Simulation summary

crystal, symmetry, system, method, remark, result
H2 I1 Na1 O2, "Cmcm, orthorhombic", lattice parameters set to NaIO2F2 values, LDA, doubtful, harmonic mean of the directional hole effective masses 2.149 m_0
Hf1 Se4 Zr1, -, "2D slab, biaxial in-plane strain ε = +1%", PBE, -, harmonic mean of the directional hole effective masses 0.176 m_0
Ag1 Lu1 O2, "R-3m, rhombohedral", -, PBE, -, harmonic mean of the directional hole effective masses 1.178 m_0
KTlAl2F8, Cmmm, "+2% biaxial strain in the (001) plane, other dimensions held", PBEsol, -, harmonic mean of the directional hole effective masses 1.408 m_0; strain energy Es 3.111 meV atom⁻¹; average of the two in-plane principal stresses (tension taken as positive) 2.372 GPa
O8 Si1 Sn3, "Cmmm, orthorhombic", +2% (100) biaxial strain, BLYP, -, harmonic mean of the directional hole effective masses 1.703 m_0
I-AuBr, "I41/amd, tetragonal", +1.5% (001) biaxial strain, PBE+D3(BJ), -, harmonic mean of the directional hole effective masses 0.447 m_0; strain energy Es 0.703 meV atom⁻¹; average of the two in-plane principal stresses (tension taken as positive) 0.304 GPa
O5 Sn1 W1, "Pm, monoclinic", +0.8% (001) biaxial strain, PBEsol, doubtful, harmonic mean of the directional hole effective masses 2.096 m_0
Ga1 Lu1 O3, "C2/m, monoclinic", -, PBEsol, -, harmonic mean of the directional hole effective masses 1.193 m_0
Hf1 O8 Zr3, "Pmm2, orthorhombic", +1.5% [100] uniaxial strain, WC, doubtful, harmonic mean of the directional hole effective masses 1.162 m_0
Nb1 O10 Ta2 V1, "Pm, monoclinic", -, r2SCAN, -, harmonic mean of the directional hole effective masses 2.718 m_0
N4 Nb1 O4 Ta3, "Cm, monoclinic", -2% (100) biaxial strain, GLLB-SC, doubtful, harmonic mean of the directional hole effective masses 1.367 m_0
Cu1 In2 P1 S2, "I-4m2, tetragonal", -, LAK, -, harmonic mean of the directional hole effective masses 0.375 m_0
Al5 C3 N1, "P63/mmc, hexagonal", "+2% [0001] uniaxial strain, lateral dimensions fixed", PBEsol, -, harmonic mean of the directional hole effective masses 0.680 m_0; strain energy Es 4.269 meV atom⁻¹; uniaxial tensile stress (negative in compression) 6.063 GPa
O6 Pb3 Se1, "Cmcm, orthorhombic", -, LAK, doubtful, harmonic mean of the directional hole effective masses 3.618 m_0
Al1 Cu2 Ga1 S4, "I-4, tetragonal", "(001) biaxial strain, ε∥ = -3%, ε⊥ = 0", LDA, -, harmonic mean of the directional hole effective masses 0.477 m_0
Hg1 P4, "P41212, tetragonal", -, r2SCAN, -, harmonic mean of the directional hole effective masses 0.993 m_0